DFT results

With LDA, we obtain for orthorhombic Hf2Ga3 (space group Cmcm, no. 63) a DOS within ~0.2 eV of EF of 0.410 states/eV per atom.

Calculations on TaCo3 (space group P63/mmc) with WC yield a DOS within ~0.2 eV of EF of 0.930 states/eV per atom.

Calculations on triclinic Pt8SeS7 (space group P1, no. 1) (-1.6% uniaxial strain along [010]) with r²SCAN yield an energy difference ΔE with respect to the unstrained lattice of 2.001 meV/atom and a uniaxial stress (+ tensile, − compressive) of -2.244 GPa.

Calculations on tetragonal PtPd5As (space group P4/mmm, no. 123) (-0.75% biaxial strain in the (001) plane) with r²SCAN yield a cell volume per atom of 15.6 Å³ per atom.